Simulation summary

r2SCAN+rVV10 run on InMe3 on the adsorbate-free Co(0001) surface, coverage 1.19 per nm², reacted: split into InCH3 (on Co) and 2 × CH3 (on Co), 2 In-C bonds opened (remark: this method missed its lab check) finished: reactive adsorption energy from the gas (negative if exothermic) = -3.35 eV
RPBE-D3//r2SCAN+rVV10 run on MeCHO adsorbed on Si(100)-(2×1), with one Cl on each dimer atom, coverage 0.85 per nm², reacted: its O on 1 Si, 1 of its C on 1 Si, inserted into a surface bond, and in the surface 1 Si-Si bond opened (remark: not checked against measurements; other products may be lower) finished: reactive adsorption energy from the gas (negative if exothermic) = -0.40 eV
ωB97M-V//r2SCAN+rVV10 run on Hf(NEtMe)4 adsorbed on hydroxylated monoclinic ZrO2(-111), with 4.5 bridging OH per nm², coverage 0.75 per nm², reacted: HfC12H33N4 (with H from the surface, on O and Zr) (remark: not checked against measurements; other products may be lower) finished: reactive adsorption energy from the gas (negative if exothermic) = -2.81 eV
rev-vdW-DF2 run on thiophene adsorbed on bare θ-TaN(0001), ending in Ta, coverage 1.12 per nm², reacted: split into 2 × C2H2 (on Ta) and S (on Ta), 1 C-C and 2 S-C bonds opened (remark: the same calculation in r2SCAN+rVV10 missed its lab check; the surface is metastable, as it has a lower form; other products may be lower) finished: reactive adsorption energy from the gas (negative if exothermic) = -9.97 eV
ωB97M-V//r2SCAN+rVV10 run on NF3(ads) on Si0.5Ge0.5(100)-(2×1)-H, with two H per dimer, one on each atom, coverage 0.82 per nm², reacted: split into NF2 (on Ge) and F (on Si), 1 F-N bond opened (remark: not checked against measurements; one random arrangement of the alloy; other products may be lower) finished: reactive adsorption energy from the gas (negative if exothermic) = -3.04 eV
rev-vdW-DF2 run on GaMe3/Ir(111) (bare surface), coverage 0.98 per nm², reacted: split into GaCH3 (on Ir) and 2 × CH3 (on Ir), 2 Ga-C bonds opened (remark: the same calculation in r2SCAN+rVV10 missed its lab check; other products may be lower) finished: reactive adsorption energy from the gas (negative if exothermic) = -2.89 eV
vdW-DF2 run on HF/NiSi(010) adsorption system, bare substrate, Pnma axes with b < a and b < c, coverage 0.89 per nm², reacted: split into F (on Si) and H (on Si), 1 F-H bond opened (remark: not checked against measurements; the thin slab distorts; the surface is metastable, as it has a lower form; other products may be lower) finished: reactive adsorption energy from the gas (negative if exothermic) = -2.15 eV
ωB97M-V//r2SCAN+rVV10 run on C2H4 on amorphous SiO2 with 4.1 Si-CH3 groups/nm², coverage 0.69 per nm², reacted: C3H7 (with CH3 from the surface, on Si) (remark: not checked against measurements; one small patch, and a learned potential made the glass; other products may be lower) finished: reactive adsorption energy from the gas (negative if exothermic) = -1.20 eV
r2SCAN+rVV10 run on SiH3Cl adsorbate on a bare germanium (100) substrate, p(2×2) buckled-dimer surface, coverage 0.78 per nm², reacted: split into SiH3 (on Ge) and Cl (on Ge), 1 Si-Cl bond opened (remark: this method missed its lab check; other products may be lower) finished: reactive adsorption energy from the gas (negative if exothermic) = -1.51 eV
r2SCAN+rVV10 run on clean alpha-phase Al2O3(0001) substrate after SiH3(NiPr2) adsorption, coverage 0.73 per nm², reacted: split into SiC6H16N (on Al and O) and H (on Al), 1 Si-H bond opened (remark: not checked against measurements; other products may be lower) finished: reactive adsorption energy from the gas (negative if exothermic) = -2.17 eV
HSE06-D3//r2SCAN+rVV10 run on NH on the hydroxylated (001) facet of anatase-phase TiO2 carrying 4.7 terminal OH groups per nm², coverage 0.78 per nm², reacted: NH2 (with H from the surface, on O) (remark: not checked against measurements; the real surface's reconstruction is left out; other products may be lower) finished: reactive adsorption energy from the gas (negative if exothermic) = -2.17 eV
r2SCAN+rVV10 run on GaEt3 adsorbed on bare β-Ga2O3(010), coverage 0.73 per nm², reacted: split into GaC4H10 (on O) and C2H5 (on Ga), 1 Ga-C bond opened (remark: not checked against measurements; the surface is metastable, as it has a lower form; other products may be lower) finished: reactive adsorption energy from the gas (negative if exothermic) = -3.91 eV
vdW-DF2 run on Zn(C2H5)2 on bare Pt(111), coverage 0.94 per nm², reacted: split into ZnC2H5 (on Pt) and C2H5 (on Pt), 1 Zn-C bond opened (remark: the same calculation in r2SCAN+rVV10 missed its lab check) finished: reactive adsorption energy from the gas (negative if exothermic) = -2.33 eV
rev-vdW-DF2//r2SCAN+rVV10 run on SiCl4/a-InGaZnO4, clean amorphous surface, coverage 0.86 per nm², reacted: split into SiCl3 (on O and Zn) and Cl (on Ga), 1 Si-Cl bond opened (remark: not checked against measurements; one small patch, and a learned potential made the glass; other products may be lower) finished: reactive adsorption energy from the gas (negative if exothermic) = -2.66 eV
r2SCAN+rVV10 run on adsorbed HfCl4 on a fluorinated wz-ZnO (10-10) surface carrying 11.9 F atoms per nm², coverage 0.75 per nm², reacted: split into HfCl3 (on F, O and Zn) and Cl (on Zn), 1 Hf-Cl bond opened (remark: not checked against measurements; the surface is metastable, as it has a lower form; other products may be lower) finished: reactive adsorption energy from the gas (negative if exothermic) = -3.17 eV
rev-vdW-DF2 run on ClF3 adsorbed on the bare (111) facet of Rh, coverage 1.01 per nm², reacted: split into Cl (on Rh) and 3 × F (on Rh), 3 Cl-F bonds opened (remark: the same calculation in r2SCAN+rVV10 missed its lab check) finished: reactive adsorption energy from the gas (negative if exothermic) = -7.48 eV